First-principles data

Task: estimate the r²SCAN+rVV10 result for a surface O atom (bonded to 3 La, and to C of the adsorbate; 0.5 Å above the adsorbate-free surface's top heavy atom) beside intact adsorbed acetic acid on bare hexagonal La<sub>2</sub>O<sub>3</sub>(0001) surface (at a coverage of 0.83/nm²) (remark: at best metastable, as a reacted form is lower).
Answer: smallest bonded O–La distance 2.45 angstrom, largest bonded O–La distance 2.63 angstrom and oxygen–carbon bond distance to the adsorbate 1.42 angstrom